Simulation summary

Br2F2Nb (Cmmm) | rev-vdW-DF2 | formation energy per atom: -1.98 eV per atom
AgBaCuS2 (P3m1) | r2SCAN | magnetic moment per atom: 0.00 μB per atom
BNb2O11Sb3 (P-1) | r2SCAN with independent particles and HSE06's gap, at long wavelengths | static birefringence Δn (IPA): 0.050 | independent-particle refractive index in the long-wavelength limit: 2.19
C2HfN2S3 (C2/m) | r2SCAN+rVV10 | magnetic moment per atom: 0.00 μB per atom